Computed values

HgMg4ZnS4Se2 (space group Cm) was studied in r²SCAN+D4, where its mean electron effective mass equals 0.24 electron masses.
A freestanding sheet of Hf2Zr2S5Se3 (space group Cm) (2 monolayers) was studied in PBE+D3(BJ) (remark: doubtful), where its mean electron effective mass equals 0.37 electron masses.